Computed values

ordered Sc0.5In0.5N (R3m), +1.5% [0001] uniaxial strain / r²SCAN / a-axis length: 3.493 angstrom / unit cell dimension c: 17.24 angstrom / theoretical density: 5.135 g/cm3 / average nearest-neighbor distance: 2.126 angstrom / d_min(Sc–first shell): 2.107 angstrom / d_max from Sc to its first coordination shell: 2.120 angstrom